Relaxed structures from a DFT study of P on Te's site in BiSbTe3 (P2/m)

They can include metastable forms and reference structures, such as a clean host or a free molecule. Learned potentials proposed many of the starting structures, and made any amorphous part.

A periodic cell (Bi10PSb10Te29, charge +1), relaxed in DD-RSH-CAM with forces of up to 0.11 eV/Å left:
50
Lattice="-7.5259 8.6777 0.0044 5.0161 4.3389 10.3884 2.5098 8.6777 -10.3928" pbc="T T T"
Bi -2.473 13.017 -8.403
Sb 1.36 10.735 -7.923
Te -0.007 8.577 -6.642
Te 0.057 12.989 -6.624
Te -3.824 15.068 -6.621
P 3.497 10.546 -6.343
Te 2.711 9.2 -4.335
Te -1.223 6.498 -3.752
Te -1.223 10.876 -3.768
Te -1.194 15.152 -3.766
Te -5.13 12.937 -3.694
Te 2.452 13.166 -3.736
Bi -2.409 17.451 -2.286
Sb 1.304 10.979 -2.213
Sb 1.131 6.28 -1.981
Bi -2.464 8.701 -1.985
Sb -6.313 10.756 -2.042
Bi -2.536 12.977 -1.974
Bi 5.066 13.031 -2.008
Sb 1.27 15.204 -1.975
Te 0.054 4.431 -0.114
Te 0.033 12.936 -0.096
Te -3.767 6.539 0.016
Te -0.002 8.67 0.036
Te -3.772 10.809 0.016
Te 3.771 10.818 -0.019
Te 3.805 15.183 -0.019
Te -0.08 17.348 -0.021
Te 0.014 21.656 0.003
Te 3.701 6.389 0.124
Sb -1.28 10.801 1.937
Sb 6.259 10.818 1.932
Sb -1.239 6.58 1.963
Bi 2.468 12.995 1.964
Bi 2.588 4.452 2.058
Bi 2.498 8.737 2.053
Sb -1.215 15.205 2.063
Bi -5.239 8.75 2.334
Te 5.12 8.645 3.692
Te -2.446 8.673 3.68
Te 1.206 10.869 3.746
Te -2.402 12.982 3.709
Te 1.236 15.173 3.738
Te 1.227 6.551 3.758
Te 3.78 6.501 6.629
Te -3.598 10.93 6.605
Te -0.099 8.687 6.69
Te -0.066 12.998 6.7
Bi 2.425 8.678 8.359
Sb -1.222 10.877 8.462
